- Ge2Pd6Si in P3, #143: MACE-MPA-0 (machine-learned potential) V/N 15.2 A^3/atom
- MnIn2O4 in Fd-3m, +1.5% biaxial strain in the (001) plane, other dimensions held: PET-OMat-S (machine-learned potential) (remark: without LO-TO splitting) highest optical phonon frequency at Γ 532 cm^-1
- HfO8SiZr2 in C222, #21: DFT-PBEsol (remark: doubtful) harmonic mean of the directional hole effective masses 3.283 m0
- Ba2ZrTiO6 in P4/mmm, +1% uniaxial strain along [110]: DFT-PBEsol V/N 13.7 A^3/atom